DFT results

Crystal & System & Method & Maximum displacement of a substrate atom due to all N atoms in the supercell [Å] & Energy cost of the host-lattice distortion caused by all N atoms in the cell together [eV] \\
\hline
N at the transition state for diffusion into the stepped Rh(211) surface & most weakly bound N adatom at a coverage of 5.6 atoms/nm² (4 per cell), the rest remaining adsorbed, between its most stable surface site and its most stable subsurface site within 2.15 Å of the surface & rev-vdW-DF2 & 0.53 & 1.89 \\
transition-state structure for N diffusing into Al$_{3}$Ta(110) (Al termination) & Γ_N = 4.3 nm⁻² (3 atoms per cell), only the most weakly bound adatom displaced, between the most stable site 0–2.15 Å deep and the most stable site 2.15–5 Å deep & rev-vdW-DF2 & 0.42 & 2.02 \\